Task: estimate the PBEsol on HSE06 geometries result for the W$_{Sn}$ defect in rutile SnO$_{2}$ (space group P4$_{2}$/mnm) (charge +1, spin 1/2, about D2h symmetry, nucleus: W with 6 O at 1.95 to 1.99 Å, part of the defect and with the most spin) (remark: transition-metal guests' couplings missed their lab check; sensitive to the k-mesh; the orbital term is left out, and may be large; the isotropic part lacks core polarization).
Answer: axial hyperfine parameter b for ¹⁸³W (with A∥ = a + 2b) -31.2 MHz

Q: What does HSE06 give for the W$_{i}$ defect in alpha-Al$_{2}$O$_{3}$ (charge +2, spin 1, about S6 symmetry, nucleus: W with 6 O at 2.08 Å and 2 Al at 2.31 Å, part of the defect and with the most spin) (remark: transition-metal guests' couplings missed their lab check; the orbital term is left out, and may be large; the isotropic part lacks core polarization; in a test radical the isotropic part was over 25% off the all-electron value)?
A: The axial hyperfine parameter b for ¹⁸³W (with A∥ = a + 2b) is -10.0 MHz.